DFT results

formula & symmetry & system & method & Au–Au distance for the most elongated Au–Au neighbor pair under 0% shear strain [Å] & Au–Au distance for the most elongated Au–Au neighbor pair under 1.4% shear strain [Å] & Au–Au distance for the most elongated Au–Au neighbor pair under 3.5% shear strain [Å] & Au–Au distance for the most elongated Au–Au neighbor pair under 7% shear strain [Å] \\
\hline
Au & Fm-3m & in shear on (110) along [001], other stresses relaxed & r2SCAN meta-GGA & 2.917 & 2.931 & 2.955 & 3.004 \\